Computed values

At the r²SCAN level, Ba4 In3 Pd1 [Pmm2] shows a net magnetic moment of 0.0 μB per atom.

At the r²SCAN level, Cu1 Ge2 Pr1 [Cmcm] (remark: 4f moments left out) shows a net magnetic moment of 0.0 μB per atom.

According to r²SCAN, BaAlBO4 [R3] has a net magnetic moment of 0.0 μB per atom.

According to r²SCAN, O1 Ti12 Zr6 [R3̄m] has a net magnetic moment of 0.0 μB per atom.

According to r²SCAN, Hf2CdBi2 [I4/mmm] (remark: the magnetic order is undecided) has a net magnetic moment of 0.1 μB per atom.

According to r2SCANh, Y7Cu16CoO32 [C2] (remark: the magnetic order is undecided) has a net magnetic moment of 0.1 μB per atom.

According to r2SCAN+rVV10, Bi7 Ge8 Nb1 Te20 [Cm] (remark: the magnetic order is undecided) has a net magnetic moment of 0.1 μB per atom.

At the r2SCAN+rVV10 level, NiSn3 [P63/m] shows a net magnetic moment of 0.0 μB per atom.